* Pd₃AsSe [C2/m, #12]: HSE06 (remark: doubtful: it includes the strain energy of another functional's geometry) ΔE_f -0.37 eV per atom
* ordered TaWS₃.₅Te₀.₅ [P3m1, #156], P_S center (site 5 of 7), 1 in 21: LDA average DOS within approximately ±0.4 eV of the Fermi level 0.354 states/eV per atom
* Nb4SnSe8 [F-43m], (001) surface, 10.5 Å film: r²SCAN valence band maximum below the vacuum level 4.83 eV
* CdZn₆O₇ [C2, #5], V_O⁰ center (site 2 of 4), 28-atom cell, from the pure elements: HSE06 (remark: doubtful: it includes the strain energy of another functional's geometry) defect formation energy 4.03 eV
* CrWN₂(112̄0) [R3m, #160], 7.1 Å film: PBEsol+DMFT (remark: not the ground state) maximum dynamically screened moment of a d shell in the paramagnetic state 4.277 μ_B, instantaneous d-shell moment (maximum over sites) 4.369 μ_B
* Nb₂Pd(100) [Fmmm, #69], 3.6 Å film: vdW-DF2 work function φ 3.88 eV
* Cu2ZnSnS4 [I-42m]: PBEsol (remark: doubtful: the result may have an error that comes from the set-up or the analysis) theoretical largest E_g near the Fermi energy 0.203 eV
* MgScPtAu(110) [F4̄3m, #216], 4.6 Å film: MS0 work function φ 3.81 eV